Q: What does HSE06 hybrid DFT give for La3BiThO4Te (#99)?
A: The volume is 22.2 Å³ per atom.

When MgS (Fm-3m) is measured, the formation enthalpy is -346 kJ/mol (298.15 K).
Task: estimate the r2SCAN meta-GGA result for MgS (#194).
Answer: formation energy -1.63 eV per atom

Q: What does Meep, on r2SCAN with the gap of HSE06 give for GaAlS3 (#9)?
A: The wire-grid extinction ratio at 193 nm is 35.6 dB and the wire-grid transmittance at 193 nm is 19 %.

Q: What does r2SCAN+D4 give for Pt6SbAsTe2 (0001) (#160)?
A: The surface energy is 0.27 J/m².

Q: What does HSE06 hybrid DFT give for V(OH)F (#160)?
A: The calculated least direct gap is 3.27 eV.

Q: What does r2SCAN meta-GGA give for ScMg6Ti2C (#164)?
A: The density is 2.51 g/cm³, the energy above competing phases is 29 meV/atom, the cohesive energy is 3.34 eV/atom and the states at Fermi level is 0.51 per eV per atom.

Q: What does rev-vdW-DF2 give for ZnAs2Cl2 (#10)?
A: The net magnetic moment is 0.00 μB per atom.

Q: What does r2SCAN meta-GGA give for Fe2Ga (#139)?
A: The net magnetic moment is 1.67 μB per atom.

Q: What does HSE06 hybrid DFT give for KLiLu2O4 (#164)?
A: The calculated band gap is 4.74 eV.

Q: What does r2SCAN+rVV10 give for GaAlSb2 (#115) (temperature: 300)?
A: The lattice thermal conductivity along c at 300 K by the Boltzmann equation in r2SCAN is 39.04 W/(m K).

Q: What does r2SCAN meta-GGA give for Be3CoSe4 (#215) (temperature: 300)?
A: The share of the heat-carrying phonons' scattering that is by four-phonon collisions at 300 K by the Boltzmann equation in r2SCAN is 6.2 % and the free path beyond which half of the heat is carried at 300 K by the Boltzmann equation in r2SCAN is 148.9 nm.

Q: What does r2SCAN meta-GGA give for Sc2HfPt3 (#63)?
A: The bulk modulus is 145 GPa.